First-principles data

According to r2SCAN with HSE06 band edges, Te-site Mn in alpha-tellurium(IV) oxide (No. 92) (remark: such peaks were too low in GaN; this method missed its lab check on levels) has a vertical emission energy for radiative hole capture by the -2 state of 1.41 eV.

At the r2SCAN with HSE06 band edges level, interstitial Ag in hafnium orthosilicate (No. 141) (remark: a lower state may be missing; the carriers may be the host's own; such peaks were too low in GaN) shows a vertical emission energy for radiative hole capture by the -1 state of 3.16 eV.

According to r2SCAN+rVV10 with HSE06 band edges, Sb-site Br in zincblende gallium(III) antimonide (remark: an unsure finite-size correction; such peaks were too low in GaN) has a vertical emission energy for radiative hole capture by the +1 state of 0.32 eV.

At the r2SCAN with HSE06 band edges level, interstitial Ni in ordered Ga0.75Al0.25P (No. 215) (chemically ordered alloy) (remark: a lower state may be missing; such peaks were too low in GaN) shows an Eem (radiative e⁻ capture, initial charge +1) of 1.57 eV.

At the r2SCAN+rVV10 with HSE06 band edges level, Sb on S's site in Ge4SeS3 (P-1) (an ordered alloy, on the 2i site with 3 Ge neighbours at a mean 2.44 Å) (remark: such peaks were too low in GaN; this method missed its lab check on levels) shows an Eem (radiative e⁻ capture, initial charge 0) of 1.13 eV.

At the r2SCAN with HSE06 band edges level, interstitial Ti in rutile germanium oxide (No. 136) (remark: a lower state may be missing; an unsure finite-size correction; such peaks were too low in GaN) shows a vertical emission energy for radiative hole capture by the +2 state of 0.87 eV.

At the r2SCAN with HSE06 band edges + a polaron self-interaction correction level, Al-site K in Al3 N4 Y1 (No. 8) (ordered alloy, Wyckoff position 2a, coordinated by 4 N at an average distance of 1.95 Å) (remark: such peaks were too low in GaN) shows an Eem (radiative e⁻ capture, initial charge -1) of 1.49 eV.

According to r2SCAN with HSE06 band edges, Al-site Ru in ordered In0.25Al0.75P (No. 215) (chemically ordered alloy) (remark: such peaks were too low in GaN) has an Eem (radiative e⁻ capture, initial charge +1) of 1.14 eV.

According to r2SCAN+rVV10 with HSE06 band edges, Mo-site Li in 3R-molybdenum(IV) sulfide (remark: such peaks were too low in GaN) has a vertical emission energy for radiative hole capture by the -2 state of 0.83 eV.

At the r2SCAN+rVV10 with HSE06 band edges level, interstitial Ti in Al4Sb3As (P-43m) (an ordered alloy) (remark: a lower state may be missing; such peaks were too low in GaN) shows an Eem (radiative e⁻ capture, initial charge +2) of 0.95 eV.

According to r2SCAN with HSE06 band edges, La-site Ga in hexagonal lanthanum(III) oxide (remark: such peaks were too low in GaN) has a vertical emission energy for radiative hole capture by the -2 state of 1.96 eV.

At the r2SCAN with HSE06 band edges level, interstitial Au in wurtzite beryllia (remark: a lower state may be missing; the carriers may be the host's own; the guest may have taken a host atom's site; such peaks were too low in GaN) shows a vertical emission energy for radiative hole capture by the -1 state of 3.31 eV.

According to r2SCAN with HSE06 band edges, Al-site Re in ordered In0.25Al0.75As (No. 215) (chemically ordered alloy) (remark: such peaks were too low in GaN) has an Eem (radiative e⁻ capture, initial charge +1) of 1.25 eV.

At the r2SCAN with HSE06 band edges level, Nb on Mg's site in MgAl2O4 spinel (Fd-3m) (remark: such peaks were too low in GaN) shows a vertical emission energy for radiative hole capture by the +1 state of 2.64 eV.

At the r2SCAN with HSE06 band edges level, Si-site Mo in zirconium orthosilicate (No. 141) (remark: such peaks were too low in GaN) shows an Eem (radiative e⁻ capture, initial charge +2) of 2.30 eV.

According to r2SCAN with HSE06 band edges, Sc-site Re in cubic scandium(III) oxide (No. 206) (Wyckoff 8a site, 6-fold coordinated by O, mean neighbour distance 2.12 Å) (remark: such peaks were too low in GaN) has an Eem (radiative e⁻ capture, initial charge +2) of 2.57 eV.

According to r2SCAN+rVV10 with HSE06 band edges, Ge-site Nb in ordered GeSe0.75S0.25 (No. 2) (chemically ordered alloy, 2i lattice site, coordination shell of 1 S and 2 Se with mean radius 2.53 Å) (remark: such peaks were too low in GaN) has an Eem (radiative e⁻ capture, initial charge +1) of 0.42 eV.

At the r2SCAN with HSE06 band edges level, Au on Al's site in Al8SbAs7 (F-43m) (an ordered alloy, on the 16e site with 3 As + 1 Sb neighbours at a mean 2.49 Å) (remark: such peaks were too low in GaN) shows an Eem (radiative e⁻ capture, initial charge 0) of 0.83 eV.

According to r2SCAN+rVV10 with HSE06 band edges, Nb on Bi's site in rhombohedral Bi2Te3 (R-3m) (remark: a charge may not be stable; such peaks were too low in GaN; this method missed its lab check on levels) has a vertical emission energy for radiative hole capture by the 0 state of 0.37 eV.

According to r2SCAN+rVV10 with HSE06 band edges, P on Sb's site in stibnite Sb2S3 (Pnma) (on the 4c site with 6 S neighbours at a mean 2.84 Å) (remark: such peaks were too low in GaN) has an Eem (radiative e⁻ capture, initial charge +2) of 0.51 eV.